Calculated properties

orthorhombic Sn₄AuSb₅ in Fmmm by r2SCAN+rVV10 → density of states within about 0.4 eV of the Fermi level 0.501 states/eV per atom
monoclinic IrLa₄Se₂S in P2/m by DFT-PBEsol → density of states within about 0.4 eV of the Fermi level 0.692 states/eV per atom
pyrite-type palladium(II) fluoride, Al_Pd, 1 out of 8 by DFT-r2SCAN → substitution energy -8.45 eV
monoclinic Zn₃Cd₂SSe₄ in C2 by Stillinger-Weber (force field) → lowest optical phonon at the zone centre (negative if imaginary) 100.4 cm⁻¹
Ga₃Mn₂Ti, film, in (100) orientation,, film thickness ca. 8 Å, Miller indices {110} referred to the underlying tetragonal lattice by DFT-r2SCAN (remark: doubtful) → density of states within about 0.2 eV of the Fermi level 0.567 states/eV per atom, spin polarisation near the Fermi level -12.65 %, largest spin moment on one atom 3.924 μB
tetragonal In₅PtZr in P4/mmm, Inᵢ[0], 28 atoms/cell by DFT-PBEsol → density of states within about 0.4 eV of the Fermi level 0.486 states/eV per atom
HfTiV2O8 in Cmmm, (010) surface, 9.9 Å film by DFT-PBEsol → surface energy 0.67 J/m²
monoclinic VCa₅O₆ in C2/m by DFT-HSE06 (remark: not the ground state) → calculated widest gap near the Fermi level 2.767 eV, calculated gap between filled and empty levels 2.767 eV, largest spin moment on one atom 2.465 μB
double perovskite IrLuBa₂O₆, Lu_Ba[0], 30-atom host supercell, chemical potentials taken from the elemental phases by DFT-PBEsol → formation energy -0.11 eV
tetragonal Pd₂YLa in P4/mmm by DFT-PBEsol → density of states within about 0.4 eV of the Fermi level 0.796 states/eV per atom
tetragonal SnHgCu₂Te₄ in I4̄2m, Sb_Cu, 1 out of 10 by PBEsol+U → calculated gap between filled and empty levels 0.000 eV
rhombohedral WTaS₂Se₂ in R3m, Vac_W[0], 24-atom host supercell, chemical potentials taken from the elemental phases by BEEF-vdW (remark: doubtful: it includes the strain energy of another functional's geometry) → formation energy 4.76 eV